{"formula": "Ba₃ZrSn₂O₉", "sg": "P4/mmm, tetragonal", "xc": "SevenNet-l3i5 (machine-learned potential)", "remark": "without LO-TO splitting", "maximum zone-center phonon frequency (no LO-TO splitting) [1/cm]": 667}
{"formula": "NiCoSi₄", "sg": "R-3m, rhombohedral", "xc": "GGA-PBE", "formation energy [eV per atom]": -0.44}